First-principles data

Hf2Si2O5N2 (amorphous), reaction Hf-O + H2 → Hf-H + H-O of one molecule with one Hf-O bond, at one 1.96 Å bond picked for a low transition state, with the attacked Hf bonded to 4 O and 2 N, and the leaving O to 1 Si and 1 Hf at an angle of 131° to the bond, in the product by r2SCAN+rVV10 (remark: a learned potential made the glass; other bonds change too; the attacked bond doesn't fully break) => distance from the attacked Hf to the leaving O 2.16 Å, distance from the attacked Hf to the molecule's attacking H 2.10 Å, distance from the molecule's attacking H to the transferred H 3.35 Å, distance from the leaving O to the transferred H 1.00 Å